Q: What does r2SCAN give for tetragonal Hf₂Ag (I4/mmm, No. 139) (in the Ti₂Ag lattice)?
A: The mean nearest-neighbour distance is 2.852 Å and the avg. NN distance at the Hf site (12 neighbors) is 2.899 Å.

Q: What does r2SCAN give for Sn4SiGe3 (Pmm2) (+4.5% shear strain between [001] and [100])?
A: The mean nearest-neighbour distance is 2.597 Å, the shortest Sn–X distance (X in the first shell) is 2.645 Å and the maximum distance from Sn to its first-shell neighbors is 2.802 Å.

Q: What does HSE06 give for zinc oxide (+2.4% (101̄0) biaxial strain, out-of-plane dimension fixed)?
A: The mean nearest-neighbour distance is 2.005 Å, the shortest Zn–X distance (X in the first shell) is 2.005 Å and the maximum distance from Zn to its first-shell neighbors is 2.021 Å.

Q: What does r2SCAN give for rhombohedral MnCo₃ (R3̄m, No. 166) (in the RuCo₃ lattice)?
A: The mean nearest-neighbour distance is 2.521 Å and the avg. NN distance at the Mn site (12 neighbors) is 2.585 Å.

Q: What does r2SCAN give for Sr2CdAu (Amm2) (on the lattice of Sr2MgAu)?
A: The mean nearest-neighbour distance is 3.142 Å and the avg. NN distance at the Cd site (2 neighbors) is 2.876 Å.

Task: estimate the r2SCAN result for NbNiCu2 (P4mm) (on the lattice of MoNiCu2).
Answer: mean nearest-neighbour distance 2.489 Å and avg. NN distance at the Nb site (12 neighbors) 2.670 Å

Task: estimate the r2SCAN result for cubic MgTi₃N (Pm3̄m, No. 221) (in the MgZr₃N lattice).
Answer: mean nearest-neighbour distance 2.447 Å and avg. NN distance at the Ti site (2 neighbors) 2.259 Å

Q: What does r2SCAN give for tetragonal ordered TiGe₀.₂₅Si₁.₇₅ (P4mm, No. 99) (in the W₄GeSi₇ lattice)?
A: The mean nearest-neighbour distance is 2.591 Å and the avg. NN distance at the Ti site (10 neighbors) is 2.630 Å.